Simulation summary

| crystal | space group | case | theory | remark | result |
|---|---|---|---|---|---|
| NiCoSrP$_2$ | I$\bar{4}$m2, No. 119 | neutral P-on-Ni antisite defect, 25-atom cell | DFT (PBEsol) | - | electronic density of states near the Fermi level (within about 0.4 eV) 0.675 states/eV per atom; net spin magnetisation per cell 0.000 Bohr magnetons; largest single-site spin moment (m$_{max}$) 0.000 Bohr magnetons |
| RhCo$_5$Nb$_6$ | C2/m, No. 12 | - | r2SCAN meta-GGA | - | mean interatomic distance between rhodium and its 12 nearest neighbouring atoms 2.737 Å; mean interatomic distance between cobalt and its 12 nearest neighbouring atoms 2.713 Å |
| (11$\bar{2}$0)-oriented ordered Rb$_{0.5}$K$_{0.5}$AgTe surface | P$\bar{3}$m1, No. 164 | 7.1 Å film | SG4 | - | computed minimum direct energy gap 1.492 eV |
| Y6RhIn2 | P-62m | neutral Y vacancy (13-fold site), 27-atom cell, from the pure elements | DFT (PBEsol) | - | formation energy E$_f$ 1.96 eV |
| ordered In$_{0.5}$Al$_{0.5}$As | Amm2, No. 38 | S substituting for As (next to 1 As), 1 in 18 | N12 | doubtful: it includes the strain energy of another functional's geometry | substitutional energy 0.01 eV |
| Rb$_5$H$_3$Cl$_2$ | C2/m, No. 12 | - | PET-OMAD-S+D3(BJ) (machine-learned potential) | - | frequency of the lowest Γ-point optical mode (negative values denote imaginary frequencies) 36.70 cm⁻¹ |
| Al$_2$GaPt$_4$Y | R$\bar{3}$m, No. 166 | Pb substituting for Ga, 1 in 4 | HSE06 hybrid DFT | - | substitutional energy 3.04 eV |
| (11$\bar{2}$0)-oriented ordered InTe$_{0.4}$Se$_{0.2}$S$_{0.4}$ surface | R$\bar{3}$m, No. 166 | 4.1 Å film | rev-vdW-DF2 | doubtful | electronic density of states near the Fermi level (within about 0.2 eV) 0.112 states/eV per atom |
| (101)-oriented AlAu$_4$Y$_5$ surface | P4/mmm, No. 123 | 13.9 Å film | mBEEF | - | work function φ 3.62 eV |
| ordered TiRhNiGa$_{0.5}$Al$_{0.5}$ | P$\bar{4}$m2, No. 115 | neutral Ga vacancy, 32-atom cell, from the pure elements | HSE06 hybrid DFT | doubtful: it includes the strain energy of another functional's geometry | formation energy E$_f$ 2.66 eV |
| ordered TiPtSe$_{3.5}$Te$_{0.5}$ | Pm, No. 6 | Ga substituting for Pt (next to 5 Se and 1 Te), 1 in 4 | r2SCAN meta-GGA | doubtful: it includes the strain energy of another functional's geometry | substitutional energy 0.33 eV |
| Zn$_5$CuNi$_2$ | I4/mmm, No. 139 | Pd substituting for Cu, 1 in 4 | AM05 | - | electronic density of states near the Fermi level (within about 0.4 eV) 0.414 states/eV per atom |
| W$_4$Ti$_3$ | R$\bar{3}$m, No. 166 | - | PET-OMAD-S (machine-learned potential) | - | mean atomic volume 15.7 Å³/atom |
| (010)-oriented ordered Cd$_{0.6}$Hg$_{0.4}$Se$_{0.4}$Te$_{0.6}$ surface | Cm, No. 8 | 4.5 Å film | DFT (PBEsol) | - | computed minimum direct energy gap 1.591 eV |
| GdTl9Te6 | I4/m | Cd substituting for Tl (9-fold site), 1 in 18 | HSE06 hybrid DFT | doubtful: it includes the strain energy of another functional's geometry | substitutional energy 0.68 eV |
| (10$\bar{1}$0)-oriented AlFeCu$_2$O$_4$ surface | P$\bar{3}$m1, No. 164 | 9.8 Å film | r2SCAN+rVV10 | - | magnetic moment per atom 0.62 μB/atom |
| (11$\bar{2}$0)-oriented AgIr$_2$Mg$_6$ surface | P$\bar{3}$m1, No. 164 | 9.1 Å film | HSE06 hybrid DFT | doubtful: it includes the strain energy of another functional's geometry | E$_{surf}$ 1.08 J/m2 |
| (110)-oriented Heusler SnNiRh$_2$ surface | - | 8.6 Å film | HSE06 hybrid DFT | - | magnetic moment per atom 0.49 μB/atom |
| (001)-oriented VNbB surface | I4/mmm, No. 139 | 19.5 Å film | WC | - | electronic density of states near the Fermi level (within about 0.2 eV) 0.707 states/eV per atom |
| SnHgSrBa | F$\bar{4}$3m, No. 216 | neutral Ba-on-Hg antisite defect, 32-atom cell | DFT (PBEsol) | doubtful: the moment doesn't fit the electron count, so bands are partly filled on this k-mesh | computed HOMO-LUMO energy gap ΔE$_{HL}$ 0.000 eV |
| CoNiCu2 | R-3m | (11-20) surface, 6.2 Å film | HISS | doubtful: it includes the strain energy of another functional's geometry | E$_{surf}$ 1.32 J/m2 |
| Sn$_3$TiSr | P6$_3$/mmc, No. 194 | Nb substituting for Ti, 1 in 6 | r2SCAN meta-GGA | - | substitutional energy 0.32 eV |
| AlCuRu | F$\bar{4}$3m, No. 216 | Fe substituting for Ru, 1 in 8 | DFT (PBEsol) | - | cell length a 5.603 Å; average distance from the dopant site to its 4 nearest neighbors 2.327 Å; relative change in mean atomic volume -0.304 % |
| TiTa$_2$SiC$_4$ | P3m1, No. 156 | - | DFT (PBEsol) | - | C33 343.3 GPa; C44 52.36 GPa; Poisson's ratio (Hill) 0.334; speed of sound (longitudinal, polycrystalline) 6.167 km s⁻¹; aggregate shear-wave velocity V$_S$ 3.078 km s⁻¹; Debye temperature from elastic constants 440.1 K |
| (010)-oriented CuYSrS$_3$ surface | P2$_1$/m, No. 11 | 3.9 Å film | r2SCAN+D3(BJ) | - | valence band maximum below the vacuum level 4.94 eV |
| RhNiZn2 | Fm-3m | - | vdW-DF3-opt2 | - | electronic density of states near the Fermi level (within about 0.2 eV) 0.345 states/eV per atom; average Fermi velocity 5.476 10⁵ m/s |
| ordered Cd$_{0.875}$Hg$_{0.125}$S$_{0.25}$Se$_{0.75}$ | P3m1, No. 156 | neutral Cd vacancy (site 2 of 3), 32-atom cell | r2SCAN+D3(BJ) | doubtful: the moment doesn't fit the electron count, so bands are partly filled on this k-mesh | net spin magnetisation per cell 0.715 Bohr magnetons; largest single-site spin moment (m$_{max}$) 0.122 Bohr magnetons |
| PdYCa$_2$Sr | P4/mmm, No. 123 | neutral Sr self-interstitial, 30-atom cell, from the pure elements | WC | doubtful: it includes the strain energy of another functional's geometry | formation energy E$_f$ -0.13 eV |
| La$_3$MgO | Pm$\bar{3}$m, No. 221 | neutral La vacancy, 40-atom cell, from the pure elements | PET-OMAD-S (machine-learned potential) | - | formation energy E$_f$ 1.27 eV |
| Ga$_6$Zr$_{10}$C | P$\bar{3}$1m, No. 162 | neutral Zr vacancy (site 2 of 3), 34-atom cell, from the pure elements | SevenNet-0 (machine-learned potential) | - | formation energy E$_f$ 1.45 eV |
| Ag$_5$ScO$_9$ | P1, No. 1 | middle pair | BEEF-vdW | doubtful: it includes the strain energy of another functional's geometry | pair binding energy (negative = bound) -0.057 eV |
| SrPt2In2 | C2/m | (110) surface, 12.1 Å film | HSE06 hybrid DFT | doubtful: it includes the strain energy of another functional's geometry | E$_{surf}$ 0.93 J/m2 |